Computed values

According to PBEsol, InSc₂N₃ [I4̄m2] (lattice parameters set to InGa₂N₃ values) has an average nearest-neighbor distance ⟨d_NN⟩ of 2.005 Å and an avg. NN distance at the Sc site (4 neighbors) of 1.997 Å.
According to r2SCAN, InAl3As4 [Pmm2] (on the lattice of InAl3P4) has an average nearest-neighbor distance ⟨d_NN⟩ of 2.392 Å and an avg. NN distance at the As site (4 neighbors) of 2.418 Å.
At the r2SCAN level, anti-CdI2-type Ti2O [P-3m1] (+3% shear strain between [11-20] and [1-100]) shows an average nearest-neighbor distance ⟨d_NN⟩ of 2.115 Å, a shortest O–neighbor distance in the first coordination shell of 2.115 Å and a first-shell O bond distance (max.) of 2.166 Å.
At the r2SCAN level, ZrNb₂Mo₃ [P4/mmm] (lattice parameters set to TiNb₂Mo₃ values) shows an average nearest-neighbor distance ⟨d_NN⟩ of 2.752 Å and an avg. NN distance at the Zr site (8 neighbors) of 2.820 Å.